First-principles data

Within r2SCAN+rVV10, S3Sr (Aea2, No. 41) is found to have a magnetic moment per atom of 0.00 μ_B/atom.
Within DFT-r2SCAN, Au3Pd4 (Immm, No. 71) is found to have a magnetic moment per atom of 0.00 μ_B/atom.
RbLiSe (P4/nmm) was studied in DFT-r2SCAN, where its magnetic moment per atom equals 0.00 μ_B/atom.
Ca7Ge3P2 (Cmmm, No. 65) was studied in DFT-r2SCAN, where its magnetic moment per atom equals 0.00 μ_B/atom.
Within DFT-r2SCAN, CdF4Sr (I4_1/a, No. 88) is found to have a magnetic moment per atom of 0.00 μ_B/atom.
Within DFT-r2SCAN, Ag2Zr (I4/mmm, No. 139) is found to have a magnetic moment per atom of 0.00 μ_B/atom.
RbS4SrTa (Pnma, No. 62) was studied in r2SCAN+rVV10, where its magnetic moment per atom equals 0.00 μ_B/atom.
Ti3TlN (Cmcm) was studied in DFT-r2SCAN, where its magnetic moment per atom equals 0.00 μ_B/atom.